Calculated properties

compound; space group; case; theory; result
ZrTaNb₂N₄; Pmm2; (001) biaxial strain, ε = +2.4%; GGA-PBEsol; theoretical energy band gap 0.00 eV
Zr₂TiN₃; C2/m; -; r2SCAN+rVV10; mean density of states in a window of roughly ±0.4 eV centred on E_F 0.337 states/eV per atom
WPt₃; I4/mmm; (001) biaxial strain, ε = -0.75%; EAM (force field); minimum optical phonon frequency ω_min at the Γ point (imaginary modes negative) 85.44 cm-1
W₄S₅Te₃; Cm; -; MACE-MPA-0+D3(BJ) (machine-learned potential); volume 20.1 Å^3/atom
Zn₅S₂Se₂Te; R3m; (101̄0) in-plane biaxial strain of +2.4%, no out-of-plane cell relaxation; PET-MAD-S 1.6 (machine-learned potential); "strain energy E_s 11.35 meV atom⁻¹; average in-plane stress (σ_xx + σ_yy)/2 (tensile > 0) 3.196 GPa"
calcite-type zinc carbonate; -; -; GGA-PBEsol; theoretical direct gap E_g,dir 4.558 eV
WMo3O12; Pm; +1.5% biaxial strain in the (001) plane; rev-vdW-DF2; "distance from tungsten to the furthest atom in its first coordination sphere 2.134 Å; strain perpendicular to the (001) plane -2.200 %"
YInN2; P4/mmm; +1% uniaxial strain along [110]; PET-MAD-S 1.6 (machine-learned potential); volume 13.8 Å^3/atom